Na₄CdTl₃ (P-4m2), -3% isotropic strain within the (100) plane by revPBE -> density of electronic states g(E) within roughly 0.2 eV on either side of the Fermi level 0.288 states/eV per atom, total energy per atom referenced to zero strain 6.703 meV/atom, mean in-plane stress (negative in compression) -1.374 GPa
Y2ScInN4 (Pmmm) by GGA-PBEsol -> electron band mass 0.19 m_0